Computed values

With PET-OMat-S (machine-learned potential), we obtain for monoclinic Ba$_{2}$GeTe$_{4}$ in P2$_{1}$/m, monoclinic a Debye temperature Θ$_{D}$ from the average sound velocity of 120.7 K. With PBEsol, we obtain for a (101) film of BaMg (about 12 Å thick, with Sr for the outermost Ba) an E$_{vac}$ − E$_{F}$ of 2.76 eV. With HSE06, we obtain for a substitutional Li impurity at the Zn site in tetragonal Rh$_{4}$ZnGe$_{2}$ in P4/mmm, tetragonal (1 out of 4) a DOS near E$_{F}$ (about ±0.4 eV) of 0.288 states/eV per atom. With r2SCAN, we obtain for the (010) surface plane of orthorhombic CaH$_{2}$F$_{4}$ in Fddd, orthorhombic (10.1 Å thick) an electron affinity of 1.07 eV. Calculations on a substitutional Zn impurity at the Cu site in orthorhombic Pd$_{5}$Cu$_{2}$Sb in Fmmm, orthorhombic (1 out of 8) with PBEsol yield a ΔE$_{sub}$ of -1.08 eV. With HSE06, we obtain for cubic Sr$_{2}$LaFeO$_{6}$ in Fm$\bar{3}$m, cubic (remark: not the ground state) a magnetic moment per atom of 0.30 Bohr magnetons per atom. With r2SCAN, we obtain for the (10$\bar{1}$0) surface plane of trigonal Ti$_{4}$Nb$_{3}$Pt$_{2}$ in P$\bar{3}$m1, trigonal (7.7 Å thick) an E$_{vac}$ − E$_{F}$ of 3.86 eV. With r²SCAN+SOC, we obtain for the (110) surface of AuZnGe in F-43m (4.3 Å film) an E$_{vac}$ − E$_{F}$ of 4.66 eV.